Computed values

Crystal & Symmetry & System & Method & Result \\
\hline
BaSrZr2O6 & Amm2 & - & MACE-MPA-0 (machine-learned potential) & V/N 15.1 Å^3/atom \\
Mg2SiGeO6 & R3 & +1.5% biaxial strain in the (0001) plane & GW (G0W0@PBE) & theoretical minimum vertical band gap 7.196 eV \\